- Nb4InSnC2 (P-6m2): HSE bulk elastic modulus 175 GPa
- Ag3NbS2Se2 (Cmm2): PET-OMat-S (machine-learned potential) bulk elastic modulus 23 GPa
- MnFe2Pb3 (Cmmm): r²SCAN bulk elastic modulus 64 GPa
- Ru2CoNiAl4 (P4mm): MACE-MPA-0 (machine-learned potential) bulk elastic modulus 183 GPa
- BaSrMgGa2Bi4 (Cm): SevenNet-l3i5 (machine-learned potential) bulk elastic modulus 28 GPa
- CuRuTi2 (P4/mmm): PET-OMat-S (machine-learned potential) bulk elastic modulus 156 GPa
- Nb3Ta2W3 (Immm): PET-MAD-S 1.6 (machine-learned potential) bulk elastic modulus 154 GPa
- Ba3YZn4 (P4/mmm): SevenNet-0 (machine-learned potential) bulk elastic modulus 25 GPa
- PbGe3O8 (C2/m): GGA-PBEsol bulk elastic modulus 197 GPa
- Ag2InO4 (I41/a): MACE-MPA-0 (machine-learned potential) bulk elastic modulus 121 GPa
- HfPd2Cu (P4/mmm): GGA-PBEsol bulk elastic modulus 183 GPa
- ScHf4Fe5 (P4/mmm): MACE-MPA-0 (machine-learned potential) bulk elastic modulus 145 GPa
- V2Al (I4/mmm): SOGGA bulk elastic modulus 163 GPa
- Mo3B4 (Immm): MACE-MPA-0 (machine-learned potential) bulk elastic modulus 352 GPa
- ordered Al0.5In0.5SiS3 (P312): r²SCAN+D3(BJ) bulk elastic modulus 40 GPa
- HfTaAl (P63/mmc): GGA-PBEsol bulk elastic modulus 153 GPa
- Ta2Ir3Co3 (Pm): PET-OMat-S (machine-learned potential) bulk elastic modulus 270 GPa
- W3Si2 (P4/mbm): HSE bulk elastic modulus 278 GPa
- WCu7 (Fm-3m): GGA-PBEsol bulk elastic modulus 179 GPa
- LuCu2Al3 (P6/mmm): GGA-PBEsol bulk elastic modulus 110 GPa
- Pu3Ga (P4mm): PET-OMat-S (machine-learned potential) bulk elastic modulus 51 GPa
- Ba5As2OSe (P4/mmm): HSE bulk elastic modulus 39 GPa
- MgCdSe2 (I-42d): SOGGA bulk elastic modulus 51 GPa
- dipotassium monoxide (Pnma): r²SCAN bulk elastic modulus 30 GPa